formula & space group & case & method & remark & result \\
\hline
Ga$_{2}$AlAs$_{3}$ & C2 & $\mathrm{Si_{As}}$ center (site 2 of 3), 1 in 24 & PET-OMat-S (machine-learned potential) & - & substitution energy E$_{sub}$ 1.18 eV \\
Ba$_{2}$NbO$_{4}$(001) slab & I4/mmm & 19.8 Å film & optPBE-vdW & - & calculated electronic band gap 0.00 eV \\
TlO$_{3}$Cl(11$\bar{2}$0) slab & R3m & 8.9 Å film & GW (G0W0 from r²SCAN) & - & calculated minimum vertical band gap 7.077 eV \\
SrAgIn & P$\bar{6}$2m & - & PET-OMAD-S (machine-learned potential) & - & elastic stiffness constant C$_{44}$ 27.67 GPa; Poisson's ratio ν$_{H}$ in the Hill approximation 0.323; v$_{L}$ (polycrystal) 3.171 km s⁻¹; polycrystalline shear wave velocity 1.622 km s⁻¹; Debye temperature from elastic constants 182.3 K \\
Ta$_{7}$Mo$_{5}$ & Cmmm & $\mathrm{Hf_{Ta}}$ center (next to 8 Ta), 1 in 14 & HSE06 & - & electronic density of states near the Fermi level (within about 0.4 eV) 0.701 states/eV per atom \\
SrNi$_{2}$Ga$_{2}$ & - & slab cut parallel to the (001) plane, about 9 Å thick (on the ordered crystal's own axes), with Rh for the outermost Ni & PBEsol & - & calculated electronic band gap 0.00 eV \\
caesium peroxide(110) slab & Cmce & 15.9 Å film & r2SCAN & - & EA 0.45 eV \\
MgPt$_{5}$P & P4/mmm & $\mathrm{Sb_{P}}$ center, 1 in 4 & HSE06 & - & electronic density of states near the Fermi level (within about 0.4 eV) 0.315 states/eV per atom \\
ZrTi4Mn & C2/m & (110) surface, 7.8 Å film & optPBE-vdW & doubtful: the cells may differ in a second way, such as a distortion that only some of them made, so their differences needn't come from the stated change & vacuum work function 3.90 eV \\
Mg2In3 & R-3m & neutral In vacancy (next to 9 In and 3 Mg), 35-atom cell & LDA & - & electronic density of states near the Fermi level (within about 0.4 eV) 0.368 states/eV per atom \\
CaMg$_{5}$Y$_{4}$(101) slab & P4/mmm & 11.1 Å film & SOGGA & - & vacuum work function 3.11 eV \\
CuSbSnS$_{4}$ & Imma & $\mathrm{Pb_{Sb}}$ center, 1 in 4 & PBEsol & - & substitution energy E$_{sub}$ 0.03 eV \\
ordered Si$_{0.5}$Ge$_{0.5}$O$_{2}$ & C222$_{1}$ & - & HSE06 & - & mean nearest-neighbour (NN) distance of germanium for a coordination number of 4 1.727 angstrom \\
Y$_{2}$PdGa$_{7}$ & P$\bar{4}$m2 & $\mathrm{Cd_{Ga}}$ center (site 2 of 5), 1 in 28 & HSE06 & - & substitution energy E$_{sub}$ 0.05 eV \\
ordered Hf$_{0.6}$Zr$_{0.4}$C(110) slab & I4/mmm & 9.3 Å film & PBEsol & - & electronic density of states near the Fermi level (within about 0.2 eV) 0.168 states/eV per atom \\
MoCuAl$_{10}$ & P$\bar{1}$ & $\mathrm{V_{Al}}^{0}$ center (next to 10 Al, 1 Cu and 1 Mo), 36-atom cell & HISS & - & electronic density of states near the Fermi level (within about 0.4 eV) 0.367 states/eV per atom \\
BiAlO3 & Pcca & - & r2SCAN & - & E$_{f}$ -2.32 eV atom⁻¹ \\
NbW$_{2}$S$_{5}$Te & Cm & - & LDA & - & calculated electronic band gap 0.00 eV \\
Zr$_{2}$Cu$_{3}$AgSi$_{4}$ & C222 & - & r2SCAN & - & electronic density of states near the Fermi level (within about 0.4 eV) 0.251 states/eV per atom; ZrCu$_{2}$Si$_{2}$–ZrAg$_{2}$Si$_{2}$ mixing energy (I4/mmm endmembers as reference) 24.59 meV/atom \\
TiCoSi & P-62m & Hf substituting for Ti, 1 in 9 & PBEsol & doubtful: the average over energy may be far from the value at the Fermi level itself, and can even change the other way & electronic density of states near the Fermi level (within about 0.4 eV) 0.706 states/eV per atom \\
Sn$_{5}$GeSe$_{6}$ & C2/m & $\mathrm{Sn_{Se}}^{0}$ center (site 2 of 2), 36-atom cell, from the pure elements & PBEsol & doubtful & defect formation energy 1.57 eV \\
Ag2CuSbTe4 & I-42m & (100) surface, 12.4 Å film & r2SCAN & - & vacuum work function 5.00 eV \\
LiNbO3-type ZnTiO3 & R3c & Gd substituting for Ti, 1 in 8 & PBEsol & - & net spin magnetic moment per cell 6.048 μ_B; highest spin magnetic moment among all atomic sites 6.656 μ_B \\
Ti$_{4}$AlN$_{3}$ MAX phase & - & $\mathrm{B_{N}}$ center (site 2 of 2), 16.7% B & SCAN+rVV10 & - & calculated HOMO-LUMO energy gap ΔE$_{HL}$ 0.000 eV \\